Formula	Symmetry	Theory	Remark	Alloy formation enthalpy from the P6/mmm parent compounds ZrNb3B8 and ZrTi3B8 [meV atom⁻¹]
ZrTiNb2B8	Cmmm, No. 65	revTPSS	doubtful: it includes the strain energy of another functional's geometry	-8.695